Computed values

Compound  Symmetry  Theory  Remark  net spin moment [Bohr magnetons per atom]
La9In3C2  P-3m1  r2SCAN  the magnetic order is undecided  0.09
ZnSnF6  R-3  r2SCAN+U  -  0.00
ScMoSi  P$\bar{6}$2m, #189  PBEsol  -  0.00
YPtGe$_{2}$  Immm, #71  r2SCAN  -  0.00
L12 AgAu3  Pm-3m  r2SCAN  -  0.00
double perovskite Ba$_{2}$ScTaO$_{6}$  -  r2SCAN  -  0.00
Zr3TlN  Cmcm  r2SCAN  -  0.00
MnPtZn$_{2}$  Fm$\bar{3}$m, #225  r2SCAN  -  0.97
LaAu$_{3}$Si$_{2}$  Cmcm, #63  r2SCAN  -  0.00
pyrochlore samarium dititanate  -  HSE06  4f moments left out  0.00
KPtIn$_{6}$  P4/mmm, #123  r2SCAN  -  0.00
Dy$_{3}$Al$_{4}$  Immm, #71  r2SCAN  4f moments left out; the magnetic order is undecided  0.14